First-principles data

interstitial F atom beneath the tetragonal WSi$_{2}$(112) surface with Si termination, F coverage 9.7 atoms/nm² (8 per cell), most weakly bound atom at its most stable site 2.15–4.3 Å below the surface, the rest staying adsorbed | BEEF-vdW on rescaled rev-vdW-DF2 geometries (remark: the same calculation in rev-vdW-DF2 missed its lab check on pure metals; metastable, as a structure with a displaced host atom lies lower; reference state: metastable, as a structure with another adatom moved lies lower) | energy relative to F on the surface: 5.10 eV